DFT results

MACE-MPA-0 (machine-learned potential) run on Nb2O5 (Pbam) finished: formation enthalpy = -2.66 eV per atom; vs expt.: Nb2O5 (high-temperature form, P2/m): formation enthalpy -454 kcal/mol, or -2.812 eV/atom (298 K)
HISS run on Cs2IrOCl5 (Cmcm), (001) face, film thickness 12.9 Å finished: VBM depth below vacuum = 7.89 eV
AM05 run on BaCuAs (P213), (001) face, film thickness 13.2 Å finished: EA = 1.65 eV
DFT-r2SCAN run on Ca7Pd2Au2 (Imm2) finished: unit cell dimension a = 4.159 Å, b = 15.43 Å, unit-cell parameter c = 9.515 Å, crystallographic density D_x = 4.828 g cm⁻³, mean distance to the closest neighbouring atom = 3.009 Å, shortest interatomic distance = 2.934 Å